Computed values

gas-phase reaction S(NEtMe)2 → S(NEtMe) + NEtMe
functional: CCSD(T)//PBE0-D3(BJ)
remark: not checked against measurements
enthalpy of bond dissociation at 298 K: 202.1 kJ/mol

gas-phase reaction BiFCl2 → BiCl2 + F
functional: ωB97M(2)//PBE0-D3(BJ)
remark: not checked against measurements
enthalpy of bond dissociation at 298 K: 402.4 kJ/mol

gas-phase reaction ZrCl4(NH3) → ZrCl4 + NH3
functional: PBE0-D3(BJ)
remark: not checked against measurements
enthalpy of bond dissociation at 298 K: 90.8 kJ/mol
entropy of reaction, ΔS_rxn (T = 298 K, P = 1 bar): 132 J/(mol K)

gas-phase reaction Zr(MeCp)(NEtMe)3 → Zr(MeCp)(NEtMe)2 + NEtMe
functional: ωB97M(2)//PBE0-D3(BJ)
remark: not checked against measurements
enthalpy of bond dissociation at 298 K: 353.4 kJ/mol

gas-phase reaction AsMe2(OEt) → AsMe2 + OEt
functional: ωB97M(2)//PBE0-D3(BJ)
remark: not checked against measurements
enthalpy of bond dissociation at 298 K: 307.6 kJ/mol

gas-phase reaction Ag(OtBu) → Ag + OtBu
functional: ωB97M(2)//PBE0-D3(BJ)
remark: not checked against measurements
enthalpy of bond dissociation at 298 K: 195.2 kJ/mol

the gas-phase reaction PMe2(vinyl) → PMe2 + vinyl
functional: PBE0-D3(BJ)
remark: not checked against measurements
enthalpy of bond dissociation at 298 K: 338.0 kJ/mol
entropy of reaction, ΔS_rxn (T = 298 K, P = 1 bar): 178 J/(mol K)

gas-phase reaction Ti(tBu)(NMe2)3 → Ti(NMe2)3 + tBu
functional: ωB97M-V//PBE0-D3(BJ)
remark: unsure, as CCSD(T) disagrees
enthalpy of bond dissociation at 298 K: 215.1 kJ/mol
reaction Gibbs energy, ΔrG, at T = 298 K and p = 1 bar: 153 kJ/mol
reaction Gibbs energy, ΔrG, at T = 500 K and p = 1 bar: 111 kJ/mol
reaction Gibbs energy, ΔrG, at T = 700 K and p = 1 bar: 70 kJ/mol

the gas-phase reaction CHF3 → CF3 + H
functional: PBE0-D3(BJ)
enthalpy of bond dissociation at 298 K: 425.0 kJ/mol
entropy of reaction, ΔS_rxn (T = 298 K, P = 1 bar): 120 J/(mol K)

gas-phase reaction TiBr3 → TiBr2 + Br
functional: r2SCAN-D4//PBE0-D3(BJ)
enthalpy of bond dissociation at 298 K: 386.3 kJ/mol

gas-phase reaction YCp2(vinyl) → YCp2 + vinyl
functional: r2SCAN-D4//PBE0-D3(BJ)
remark: not checked against measurements
enthalpy of bond dissociation at 298 K: 323.7 kJ/mol

gas-phase reaction BiPhCl2 → BiCl2 + Ph
functional: ωB97M(2)//PBE0-D3(BJ)
remark: not checked against measurements
enthalpy of bond dissociation at 298 K: 254.9 kJ/mol

gas-phase reaction ZnH → Zn + H
functional: CCSD(T)//PBE0-D3(BJ)
enthalpy of bond dissociation at 298 K: 87.1 kJ/mol

gas-phase reaction BCl3(C2H4) → BCl3 + C2H4
functional: CCSD(T)//PBE0-D3(BJ)
remark: a ligand is only loosely held
enthalpy of bond dissociation at 298 K: 6.2 kJ/mol

gas-phase reaction InCl(NMe2)2 → In(NMe2)2 + Cl
functional: r2SCAN-D4//PBE0-D3(BJ)
remark: not checked against measurements; a structure keeps a stray imaginary mode
enthalpy of bond dissociation at 298 K: 366.6 kJ/mol

gas-phase reaction ZrCp2(NEtMe)2 → ZrCp2(NEtMe) + NEtMe
functional: PBE0-D3(BJ)
remark: not checked against measurements
enthalpy of bond dissociation at 298 K: 273.6 kJ/mol
entropy of reaction, ΔS_rxn (T = 298 K, P = 1 bar): 227 J/(mol K)